Computed values

Within DFT-r2SCAN, an O atom (bonded to 2 In and 1 Ga; 2.97 Å from the defect) at an O vacancy (charge 0; the missing O was bonded to 3 In and 1 Zn; nearest metals In at 1.9 Å, In at 2.2 Å, Zn at 2.5 Å, In at 2.6 Å and Ga at 3.2 Å) in a-InGaZnO (In:Ga:Zn = 4:1:1) (remark: such values missed their lab check; a learned potential made the glass) is found to have an oxygen-17 quadrupolar coupling C_Q of 3.87 MHz and an electric field gradient asymmetry parameter of 0.47.

Within r2SCAN with semicore states, an O atom (bonded to 4 Zn at 1.90 to 1.98 Å) in amorphous gallium zinc oxide with an atomic Ga:Zn ratio of 1:5 (defect-free, quenched sample 4) (remark: such values missed their lab check; a learned potential made the glass) is found to have an oxygen-17 quadrupolar coupling C_Q of -1.71 MHz.

An O atom (neighbours Ga at 1.78 Å (which has 4 O), Zn at 1.91 Å (5 O), Zn at 1.93 Å (3 O); 2.75 Å from the defect) at an O vacancy holding one H (charge -1; as H on metal; the missing O was bonded to 2 Ga and 1 Zn; nearest metals Ga at 1.5 Å, Ga at 1.7 Å, Zn at 2.3 Å, Ga at 3.2 Å and Ga at 3.3 Å) in a-InGaZnO (In:Ga:Zn = 1:3:2) was studied in LAK on r2SCAN geometries (remark: such values missed their lab check; a learned potential made the glass; metals trap two of the electrons, and in HSE06 such forms are almost never as stable as charge +1), where its oxygen-17 quadrupolar coupling C_Q equals 3.77 MHz and its electric field gradient asymmetry parameter equals 0.39.

Within LAK on r2SCAN geometries, an O atom (bonded to 1 In and 3 Ga; 3.75 Å from the defect) at an O vacancy holding two H (charge +2; as one H on metal and a hydroxyl; the missing O was bonded to 1 In and 2 Ga; nearest metals Ga at 1.9 Å, In at 2.2 Å, Ga at 2.5 Å, Ga at 2.8 Å and Ga at 3.6 Å) in amorphous In-Ga oxide (In:Ga = 1:2) (remark: such values missed their lab check; a learned potential made the glass) is found to have an oxygen-17 quadrupolar coupling C_Q of 1.42 MHz.

An O atom (bonded to 2 Ga and 1 Zn at 1.81 to 2.00 Å) in amorphous Ga-Zn oxide (Ga:Zn = 2:1) (defect-free, quenched sample 6) was studied in r2SCAN with semicore states (remark: such values missed their lab check; a learned potential made the glass), where its oxygen-17 quadrupolar coupling C_Q equals 4.76 MHz.

Within r2SCAN with semicore states, an O atom (bonded to 1 In, 2 Ga and 1 Zn at 1.88 to 2.32 Å) in a-InGaZnO (In:Ga:Zn = 2:3:1) (defect-free, quenched sample 8) (remark: such values missed their lab check; a learned potential made the glass) is found to have an oxygen-17 quadrupolar coupling C_Q of 2.37 MHz.

Within HSE06 on r2SCAN geometries, an O atom (bonded to 4 Zn; 3.11 Å from the defect) at interstitial H (charge -1; as H on metal; nearest metals Zn at 1.8 Å, In at 2.0 Å, Zn at 2.8 Å, Zn at 3.0 Å and In at 3.0 Å) in amorphous indium zinc oxide with an atomic In:Zn ratio of 1:2 (remark: such values missed their lab check; a learned potential made the glass; usually not the lowest form at this charge) is found to have an oxygen-17 quadrupolar coupling C_Q of -3.42 MHz.

An O atom (bonded to 3 In; 3.77 Å from the defect) at interstitial H (charge -1; as H on metal; nearest metals In at 1.8 Å, In at 1.8 Å, In at 3.2 Å, In at 3.5 Å and In at 3.6 Å) in amorphous indium zinc oxide with an atomic In:Zn ratio of 2:1 was studied in DFT-r2SCAN (remark: such values missed their lab check; a learned potential made the glass; usually not the lowest form at this charge; includes a lasting rearrangement of the glass), where its oxygen-17 quadrupolar coupling C_Q equals 3.36 MHz and its electric field gradient asymmetry parameter equals 0.42.

Within DFT-r2SCAN, an O atom (bonded to 2 In, 1 Ga and 1 Zn; 2.90 Å from the defect) at an O vacancy (charge 0; the missing O was bonded to 1 In and 2 Zn; nearest metals Zn at 1.6 Å, In at 1.6 Å, Zn at 1.9 Å, Ga at 3.4 Å and Ga at 3.6 Å) in a-InGaZnO (In:Ga:Zn = 1:2:1) (remark: such values missed their lab check; a learned potential made the glass; the sign means little, as η is near 1) is found to have an oxygen-17 quadrupolar coupling C_Q of 1.86 MHz and an electric field gradient asymmetry parameter of 0.98.

Within DFT-r2SCAN, an O atom (bonded to 2 Ga and 2 Zn; 3.04 Å from the defect) at interstitial H (charge -1; as H on metal; nearest metals Ga at 1.6 Å, Zn at 2.1 Å, Ga at 2.9 Å, Zn at 3.0 Å and Zn at 3.3 Å) in amorphous gallium zinc oxide with an atomic Ga:Zn ratio of 1:1 (remark: such values missed their lab check; a learned potential made the glass; usually not the lowest form at this charge) is found to have an oxygen-17 quadrupolar coupling C_Q of 2.78 MHz and an electric field gradient asymmetry parameter of 0.33.

An O atom (bonded to 1 In and 2 Zn; to 2 In and 2 Zn without the defect; 2.70 Å from the defect) at an O vacancy (charge 0; the missing O was bonded to 3 In and 1 Zn; nearest metals In at 2.2 Å, In at 2.3 Å, Zn at 2.4 Å, Zn at 3.2 Å and Zn at 3.2 Å) in a-InGaZnO (In:Ga:Zn = 2:1:3) was studied in LAK on r2SCAN geometries (remark: such values missed their lab check; a learned potential made the glass; it may ionize in a larger cell; includes a lasting rearrangement of the glass; the sign means little, as η is near 1), where its oxygen-17 quadrupolar coupling C_Q equals -3.53 MHz.

An O atom (bonded to 2 In and 1 Zn; 2.77 Å from the defect) at an O vacancy with one H 2.8 Å away (charge -1; as H on metal; the missing O was bonded to 2 In, 1 Ga and 1 Zn; the metals nearest to the vacant site are In at 1.5 Å, In at 2.1 Å, Zn at 2.2 Å, Ga at 2.2 Å and Ga at 3.4 Å) in a-InGaZnO (In:Ga:Zn = 3:1:2) was studied in DFT-r2SCAN (remark: such values missed their lab check; a learned potential made the glass; metals trap two of the electrons, and in HSE06 such forms are almost never as stable as charge +1), where its oxygen-17 quadrupolar coupling C_Q equals 3.54 MHz and its electric field gradient asymmetry parameter equals 0.84.

An O atom (bonded to 3 Ga; 3.66 Å from the defect) at interstitial H (charge +1; as a hydroxyl; nearest metals Ga at 2.5 Å, Ga at 2.6 Å, Ga at 3.1 Å, Ga at 3.4 Å and Ga at 3.5 Å) in amorphous Ga-Zn oxide (Ga:Zn = 5:1) was studied in LAK on r2SCAN geometries (remark: such values missed their lab check; a learned potential made the glass), where its oxygen-17 quadrupolar coupling C_Q equals 4.54 MHz.

Within LAK on r2SCAN geometries, an O atom (bonded to 3 In at 2.05 to 2.21 Å) in a-InGaZnO (In:Ga:Zn = 5:1:3) (defect-free, quenched sample 6) (remark: such values missed their lab check; a learned potential made the glass) is found to have an oxygen-17 quadrupolar coupling C_Q of 5.42 MHz.

Within DFT-r2SCAN, an O atom (bonded to 1 In, 1 Ga and 1 Zn; to 1 In, 1 Ga and 2 Zn without the defect; 3.56 Å from the defect) at interstitial H (charge +1; as a hydroxyl; nearest metals Zn at 2.3 Å, Zn at 2.4 Å, Zn at 2.5 Å, Ga at 2.6 Å and In at 2.9 Å) in amorphous InGaZnO<sub>4</sub> cooled from the melt at 3 K/ps (remark: such values missed their lab check; a learned potential made the glass; includes a lasting rearrangement of the glass) is found to have an oxygen-17 quadrupolar coupling C_Q of 4.55 MHz and an electric field gradient asymmetry parameter of 0.63.

An O atom (bonded to 3 In and 1 Ga; 3.34 Å from the defect) at interstitial H (charge +1; as a hydroxyl; nearest metals In at 2.6 Å, In at 2.6 Å, In at 3.0 Å, In at 3.4 Å and In at 3.4 Å) in amorphous In-Ga oxide (In:Ga = 1:1) was studied in HSE06 on r2SCAN geometries (remark: such values missed their lab check; a learned potential made the glass; the sign means little, as η is near 1), where its oxygen-17 quadrupolar coupling C_Q equals 2.63 MHz.

Within HSE06 on r2SCAN geometries, an O atom (bonded to 1 Ga and 2 Zn; 3.64 Å from the defect) at an O vacancy holding two H (charge 0; as one H on metal and a hydroxyl; the missing O was bonded to 2 In and 1 Ga; nearest metals Ga at 1.9 Å, In at 2.3 Å, In at 2.5 Å, Zn at 3.2 Å and Zn at 3.8 Å) in amorphous In-Ga-Zn oxide (In:Ga:Zn = 5:1:6) (remark: such values missed their lab check; a learned potential made the glass; it may ionize in a larger cell) is found to have an oxygen-17 quadrupolar coupling C_Q of 2.82 MHz.

Within HSE06 on r2SCAN geometries, an O atom (neighbours Ga at 1.82 Å (which has 4 O), Ga at 1.89 Å (4 O), Ga at 2.12 Å (5 O); 2.59 Å from the defect) at an O vacancy (charge 0; the missing O was bonded to 3 Ga; nearest metals Ga at 1.4 Å, Ga at 1.7 Å, Ga at 2.1 Å, Ga at 3.1 Å and Ga at 3.6 Å) in amorphous In-Ga oxide (In:Ga = 1:5) (remark: such values missed their lab check; a learned potential made the glass) is found to have an oxygen-17 quadrupolar coupling C_Q of 5.52 MHz and an electric field gradient asymmetry parameter of 0.66.

An O atom (bonded to 1 In, 1 Ga and 2 Zn; 2.87 Å from the defect) at an O vacancy (charge 0; the missing O was bonded to 1 In, 1 Ga and 2 Zn; nearest metals Ga at 1.7 Å, Zn at 2.0 Å, In at 2.4 Å, Zn at 2.5 Å and Ga at 3.2 Å) in a-InGaZnO (In:Ga:Zn = 3:2:1) was studied in LAK on r2SCAN geometries (remark: such values missed their lab check; a learned potential made the glass), where its oxygen-17 quadrupolar coupling C_Q equals -1.93 MHz.

An O atom (of a hydroxyl; neighbours Ga at 1.93 Å (which has 4 O), Ga at 1.98 Å (4 O); H at 0.975 Å; 0.98 Å from the defect) at interstitial H (charge +1; as a hydroxyl; nearest metals Ga at 2.4 Å, Ga at 2.5 Å, Zn at 2.8 Å, In at 3.4 Å and Zn at 3.5 Å) in a-InGaZnO (In:Ga:Zn = 1:3:6) was studied in DFT-r2SCAN (remark: such values missed their lab check; a learned potential made the glass), where its oxygen-17 quadrupolar coupling C_Q equals 6.87 MHz and its electric field gradient asymmetry parameter equals 0.79.

An O atom (bonded to 2 In and 1 Ga; to 3 In and 1 Ga without the defect; 2.47 Å from the defect) at an O vacancy with one H 4.1 Å away (charge -1; as H on metal; the missing O was bonded to 1 In and 2 Ga; the metals nearest to the vacant site are In at 1.6 Å, In at 1.6 Å, In at 2.9 Å, In at 3.2 Å and Ga at 3.5 Å) in amorphous indium gallium oxide with an atomic In:Ga ratio of 2:1 was studied in LAK on r2SCAN geometries (remark: such values missed their lab check; a learned potential made the glass; metals trap two of the electrons, and in HSE06 such forms are almost never as stable as charge +1), where its oxygen-17 quadrupolar coupling C_Q equals 4.52 MHz.

An O atom (bonded to 2 Ga and 1 Zn; to 3 Ga and 1 Zn without the defect; 2.70 Å from the defect) at an O vacancy (charge +2; the missing O was bonded to 2 Ga and 1 Zn; nearest metals Zn at 2.0 Å, Ga at 2.4 Å, Ga at 3.0 Å, Zn at 3.5 Å and In at 3.6 Å) in amorphous In-Ga-Zn oxide (In:Ga:Zn = 1:4:1) was studied in DFT-r2SCAN (remark: such values missed their lab check; a learned potential made the glass), where its oxygen-17 quadrupolar coupling C_Q equals 4.81 MHz and its electric field gradient asymmetry parameter equals 0.59.

Within LAK on r2SCAN geometries, an O atom (bonded to 4 Zn at 1.96 to 2.16 Å) in amorphous indium zinc oxide with an atomic In:Zn ratio of 1:5 (defect-free, quenched sample 4) (remark: such values missed their lab check; a learned potential made the glass) is found to have an oxygen-17 quadrupolar coupling C_Q of 2.11 MHz.

Within HSE06 on r2SCAN geometries, an O atom (bonded to 4 In; 3.11 Å from the defect) at interstitial H (charge -1; as H on metal; nearest metals In at 1.8 Å, In at 2.1 Å, In at 2.3 Å, In at 2.8 Å and In at 3.5 Å) in amorphous indium gallium oxide with an atomic In:Ga ratio of 3:1 (remark: such values missed their lab check; a learned potential made the glass; usually not the lowest form at this charge) is found to have an oxygen-17 quadrupolar coupling C_Q of 2.67 MHz.

An O atom (bonded to 3 Ga; 2.86 Å from the defect) (the higher in coupling of 2 such) at interstitial H (charge +1; as a hydroxyl; nearest metals Ga at 2.5 Å, Ga at 2.5 Å, Ga at 2.8 Å, Ga at 2.9 Å and Ga at 3.2 Å) in Ga<sub>2</sub>O<sub>3</sub> with an amorphous structure was studied in HSE06 on r2SCAN geometries (remark: such values missed their lab check; a learned potential made the glass; includes a lasting rearrangement of the glass), where its oxygen-17 quadrupolar coupling C_Q equals 6.65 MHz.

An O atom (bonded to 4 In; 3.93 Å from the defect) at interstitial H (charge -1; as H on metal; nearest metals In at 1.8 Å, In at 2.0 Å, In at 3.1 Å, In at 3.2 Å and In at 3.2 Å) in In<sub>2</sub>O<sub>3</sub> with an amorphous structure was studied in DFT-r2SCAN (remark: such values missed their lab check; a learned potential made the glass; usually not the lowest form at this charge), where its oxygen-17 quadrupolar coupling C_Q equals -1.86 MHz and its electric field gradient asymmetry parameter equals 0.65.

An O atom (bonded to 1 In, 1 Ga and 1 Zn; to 1 In, 2 Ga and 1 Zn without the defect; 2.19 Å from the defect) at an O vacancy holding one H (charge +1; as H on metal; the missing O was bonded to 1 In and 2 Ga; nearest metals Ga at 1.7 Å, Ga at 2.2 Å, In at 2.3 Å, In at 3.0 Å and Zn at 3.4 Å) in amorphous In-Ga-Zn oxide (In:Ga:Zn = 2:1:1) was studied in HSE06 on r2SCAN geometries (remark: such values missed their lab check; a learned potential made the glass), where its oxygen-17 quadrupolar coupling C_Q equals 5.22 MHz.

Within LAK on r2SCAN geometries, an O atom (bonded to 1 Ga and 3 Zn at 1.88 to 2.08 Å) in a-InGaZnO (In:Ga:Zn = 1:1:2) (defect-free, quenched sample 8) (remark: such values missed their lab check; a learned potential made the glass) is found to have an oxygen-17 quadrupolar coupling C_Q of -3.99 MHz.

Within r2SCAN with semicore states, an O atom (bonded to 1 In and 2 Ga at 1.84 to 2.22 Å) in a-InGaZnO (In:Ga:Zn = 3:1:1) (defect-free, quenched sample 8) (remark: such values missed their lab check; a learned potential made the glass) is found to have an oxygen-17 quadrupolar coupling C_Q of 4.53 MHz.

An O atom (bonded to 1 Ga and 2 Zn; 3.13 Å from the defect) at interstitial H (charge -1; as a hydroxyl; nearest metals Ga at 2.4 Å, Zn at 2.4 Å, Zn at 2.5 Å, Zn at 2.6 Å and Zn at 2.7 Å) in amorphous gallium zinc oxide with an atomic Ga:Zn ratio of 1:2 was studied in DFT-r2SCAN (remark: such values missed their lab check; a learned potential made the glass; metals trap two of the electrons, and in HSE06 such forms are almost never as stable as charge +1), where its oxygen-17 quadrupolar coupling C_Q equals 4.91 MHz and its electric field gradient asymmetry parameter equals 0.44.